Computed values

[r²SCAN] Fe5Co6Al (Immm): photon-energy span of the hyperbolic band = 0.00 eV, chroma C* = 1, CIELAB L* = 78.1, colour coordinate a* = 1, colour coordinate b* = 1, plasma energy (minimum over polarisation directions) = 5.83 eV
[r²SCAN] Ta2Rh3Ge (P6_3/mmc): calculated bandgap energy = 0.00 eV
[r2SCAN+rVV10, with independent particles] Mg2Ni3Sn2 (R3m): k (film, λ = 248 nm) = 1.98, film RI at 248 nm = 2.09
[r2SCAN+U] VSiO3 (C2/c): largest local moment = 2.25 μB, Js = 0.00 T, magnetic energy difference ΔE = E_other − EFM (lowest-energy other order) = -146 meV per magnetic atom
[HSE06 with spin-orbit coupling where it matters, averaged at 300 K, over all directions] Ca3CdO4 (Cmmm): HSE06 mean hole effective mass mh* = 1.58 m₀
[r2SCAN, static, by perturbation theory] 4H-CdTe (P6_3mc): maximum static nonlinear optical coefficient d over all directions for parallel polarisations = 78.95 pm/V, zero-frequency second-order non-linear optical coefficient d of the powder = 41.20 pm/V
[r2SCAN+rVV10 with the gap of HSE06, with independent particles] Cu2SiTe3 (Cc): k (film, λ = 365 nm) = 1.66, film RI at 365 nm = 3.17
[r²SCAN] Sc2InN (P63/mmc): ρ = 5.30 g/cc, energy above the convex hull of competing phases = 40 meV/atom, cohesion energy = 5.14 eV per atom, N(EF) = 0.54 per eV per atom